First-principles data

compound & symmetry & case & method & remark & substitution energy E$_{sub}$ [eV] \\
\hline
Co$_3$PtSi$_4$ & R3 & zinc dopant on a cobalt site, 1 in 12 & DFT (PBE) & doubtful: it includes the strain energy of another functional's geometry & 2.39 \\
Ge2SSe & Pmn21 & I substituting for S, 1 in 8 & r2SCAN+rVV10 & doubtful: it includes the strain energy of another functional's geometry & 1.29 \\
rock-salt nickel oxide & - & fluorine dopant on an oxygen site, 1 in 16 & vdW-DF2 & doubtful: it includes the strain energy of another functional's geometry & -3.44 \\
SnSi$_2$Ge$_3$ & P3m1 & indium dopant on a tin site, 1 in 4 & DFT (PBE) & doubtful: it includes the strain energy of another functional's geometry & 0.11 \\
KLaTi$_2$O$_6$ & Cm & hafnium dopant on a titanium site (site 2 of 2), 1 in 6 & AM05 & doubtful: it includes the strain energy of another functional's geometry & -1.04 \\
ordered ScIn$_{0.5}$Ga$_{0.5}$O$_3$ & Cm & fluorine dopant on an oxygen site (next to 1 Ga), 1 in 18 & SevenNet-l3i5 (machine-learned potential) & - & -0.37 \\
MoSiC2 & P63mc & Ga substituting for Si, 1 in 8 & DFT (PBEsol) & doubtful: it includes the strain energy of another functional's geometry & 1.23 \\
ordered GaTe$_{0.25}$Se$_{0.75}$ & P3m1 & iodine dopant on a selenium site (site 1 of 3), under +2.4% of biaxial strain in the (0001) plane, 1 in 12 & vdW-DF-cx & doubtful: it includes the strain energy of another functional's geometry & 0.86 \\
ordered Cd$_{0.5}$Zn$_{0.5}$As$_2$ & F222 & phosphorus dopant on an arsenic site, 1 in 16 & DFT (PBE) & - & -0.03 \\
TiTaRe$_2$ & Fm-3m & tungsten dopant on a titanium site, 1 in 8 & PET-OMat-S (machine-learned potential) & - & 0.42 \\
ordered W$_{0.125}$Mo$_{0.875}$N & Pmm2 & tantalum dopant on a molybdenum site (site 3 of 5), 1 in 14 & PET-MAD-S 1.6 (machine-learned potential) & - & -1.32 \\
Ti$_2$ZrCN$_2$ & I4mm & phosphorus dopant on a nitrogen site (next to 2 Ti and 4 Zr), 1 in 10 & r2SCAN meta-GGA & - & 4.47 \\
ordered In$_{1.5}$Al$_{0.5}$O$_3$ & R3 & mercury dopant on an indium site (site 3 of 3), 1 in 12 & MACE-MPA-0 (machine-learned potential) & - & 3.51 \\
TaSiC$_2$ & P6$_3$mc & vanadium dopant on a tantalum site, 1 in 8 & MACE-MPA-0 (machine-learned potential) & - & -0.35 \\
tetratin triphosphide & R-3m & arsenic dopant on a phosphorus site (site 1 of 2), 1 in 12 & PET-OMat-S (machine-learned potential) & - & -0.01 \\
3C-silicon carbide & F-43m & nitrogen dopant on a carbon site, 1 in 16 & PET-OMat-S (machine-learned potential) & - & -1.26 \\
nickel diselenide & Pa-3 & sulfur dopant on a selenium site, 1 in 16 & PET-OMAD-S (machine-learned potential) & - & 0.02 \\
Ga$_6$PNAs$_3$Sb & P1 & silicon dopant on an arsenic site (site 3 of 3), 1 in 12 & DFT (PBE) & - & 1.05 \\
Pd$_3$Li$_3$Al$_2$ & Pmm2 & iron dopant on a palladium site (site 1 of 2), 1 in 12 & SevenNet-0 (machine-learned potential) & - & 1.54 \\
wolframite-type scandium tantalate & - & calcium dopant on a scandium site, 1 in 4 & AM05 & doubtful: it includes the strain energy of another functional's geometry & 3.85 \\
SnMoSe$_4$ & P-6m2 & arsenic dopant on a selenium site (next to 3 Mo), 1 in 16 & PBE+D3(BJ) & - & 0.92 \\
ordered Si$_{2.5}$Ge$_{0.5}$C$_2$ & Cm & boron dopant on a silicon site (site 3 of 5), 1 in 15 & PET-OMat-S (machine-learned potential) & - & 0.22 \\
ordered Ge$_{0.3}$Si$_{0.7}$ & Cm & aluminum dopant on a germanium site (site 1 of 3), 1 in 9 & SevenNet-l3i5 (machine-learned potential) & - & 0.27 \\
greenockite (cadmium sulfide) & - & bromine dopant on a sulfur site, 1 in 18 & SCAN & doubtful: it includes the strain energy of another functional's geometry & 1.01 \\